Calculated properties

| compound | space group | theory | result |
|---|---|---|---|
| La3Cu2Zn2Si4 | Immm | r2SCAN | mean Bader basin volume (La) 22.3 Å³; mean Bader basin volume (Cu) 14.6 Å³; mean Bader basin volume (Zn) 18.9 Å³; mean Bader basin volume (Si) 21.4 Å³ |
| Ni₇Sb₃ | C2/m, monoclinic | r2SCAN | interband ε2 (3 eV) 10; interband ε2 (5 eV) 12 |
| BaInF5 | C2/c | r2SCAN | electrons per atom (filled shells, Ba 5p) 5.9; band centre from the valence band top (filled shells, Ba 5p) -8.21 eV; electrons per atom (filled shells, In 5s) 0.4; band centre from the valence band top (filled shells, In 5s) -3.78 eV; electrons per atom (filled shells, In 5p) 0.5; band centre from the valence band top (filled shells, In 5p) -2.10 eV |
| RhIr₂InB | P4/mmm, tetragonal | r2SCAN | formation energy -0.25 eV/atom |
| LaMnCrO₆ | P-31c, trigonal | r²SCAN+U | calculated band gap 0.61 eV |
| La₂Rh₅Sb₂ | P4/mmm, tetragonal | r2SCAN | formation energy -0.64 eV/atom |
| RbBiCuBr₆ | P1, triclinic | r²SCAN+rVV10 shifted to the HSE06 gap | refractive index at 589 nm (at 48° from c) 1.81; refractive index at 589 nm (at 28° from a) 2.14; refractive index at 589 nm (at 42° from c) 2.22 |
| Sr3Ag3Al2 | Pnma | r2SCAN | formation energy -0.28 eV/atom |
| CeTh5S6 | C2/m | r2SCAN | calculated band gap with spin-orbit coupling 0.00 eV |
| Sr3NiFe2O9 | P-3m1 | r²SCAN+U | log moment slope with log volume 0.67; hydrostatic bulk modulus 147 GPa |
| Ba₆AsTe₂Cl₃ | C2/m, monoclinic | r²SCAN+rVV10 | states at the Fermi level 0.36 per eV per atom |
| CeIn₂ | Imma, orthorhombic | r2SCAN | formation energy -0.58 eV/atom |
| C₁₀H₂₂O₄ | P2₁/c, monoclinic | r²SCAN+rVV10 | electrons per atom (filled shells, C 2p) 2.9; band centre from the valence band top (filled shells, C 2p) -4.21 eV; electrons per atom (filled shells, H 1s) 0.7; band centre from the valence band top (filled shells, H 1s) -4.56 eV; electrons per atom (filled shells, O 2p) 4.7; band centre from the valence band top (filled shells, O 2p) -3.59 eV |
| SnClF₃ | R-3, rhombohedral | r²SCAN+rVV10 | electron mass within layers 0.76 m_e; electron density of states mass 0.74 m_e; effective density of conduction states at 300 K 1.6e+19 per cm³; distance to the next conduction band 1.92 eV; hole mass 13 m_e; hole density of states mass 20 m_e |
| MnZrTe₃ | P2₁/m, monoclinic | r²SCAN+rVV10 | hole mass (at 13° from [10−1]) 0.73 m_e; hole mass (along b) 0.80 m_e; hole mass (at 13° from [101]) 1.9 m_e |
| NaZnGaF₆ | P-31c, trigonal | r2SCAN | mean Bader basin volume (Na) 8.4 Å³; mean Bader basin volume (Zn) 8.7 Å³; mean Bader basin volume (Ga) 6.5 Å³; mean Bader basin volume (F) 14.8 Å³ |